Computed values

At the LDA level, the (110) face of MnFe2CoNi2 intermetallic (P4/mmm) (film 6.9 angstroms in thickness) shows a spin polarisation near the Fermi level of -34.55 % and a largest spin moment on one atom of 3.976 μB. According to PBEsol, rhombohedral V2O3 has a net magnetic moment of 0.44 μB per atom. At the r2SCAN level, AuRb4KO2Te (P4/mmm) shows a volume of 33.1 Å³ per atom. At the PBEsol level, the neutral oxygen vacancy (V_O) in HfK2TeO6 (Fm-3m) (40 atoms/cell) shows a calculated widest gap near the Fermi level of 1.540 eV and a calculated gap between filled and empty levels of 1.540 eV. According to HSE06, Rb3CsOBr2 (Immm) has a volume of 39.5 Å³ per atom. According to HSE06, the (110) face of HfAgCuIn intermetallic (F-43m) (film 11.5 angstroms in thickness) has a work function of 4.52 eV. According to DD-RSH-CAM, an iron substitutional on silicon (Fe_Si) in MgCa2BaSi2O8 (P-3) (substituted fraction x = 1/6) (remark: doubtful: the run may have ended in a false, metastable or unconverged electronic or spin state) has a calculated widest gap near the Fermi level of 6.327 eV, a calculated gap between filled and empty levels of 0.000 eV and a largest spin moment on one atom of 3.910 μB. At the PBEsol level, the magnesium tin zinc oxide Mg2SnZnO4 (Pm) shows a shear modulus (Hill average) of 29.07 GPa, a Young's modulus (Hill average) of 78.84 GPa and a Poisson's ratio (Hill average) of 0.356. According to HSE12s, CdPb2SSe2 (Imm2) has a calculated band gap of 0.88 eV. At the r2SCAN level, Sn substituting for As (next to 3 Hf and 3 Ta) in HfTa3C2As2 (P3m1) (1 in 8) shows a substitution energy of 2.11 eV. At the WC level, the (110) face of Ti2MoMn3 intermetallic (P4/mmm) (film 8.3 angstroms in thickness) shows a net magnetic moment of 0.38 μB per atom. At the HLE17 level, the (100) face of thallium fluoride TlF3 (Pnma) (film 8.8 angstroms in thickness) shows an ionization potential of 10.17 eV.